Simulation summary

When a neutral S atom on Si's site in hydrogen-covered Si(001) (2×1 reconstruction, lateral strain −3.0%) (A<sub>cell</sub> = 2.22 nm²) is calculated with rev-vdW-DF2//r²SCAN+rVV10 (remark: r2SCAN+rVV10 missed its lab check; a carrier lies partly on the slab's underside; includes a rearrangement of the surface), the segregation energy from the ninth atomic layer to the top atomic layer (negative if favourable) is -0.46 eV, the segregation energy from the ninth atomic layer to the second atomic layer (negative if favourable) is -0.31 eV and the segregation energy from the ninth atomic layer to the third atomic layer (under a dimer row) (negative if favourable) is -0.43 eV.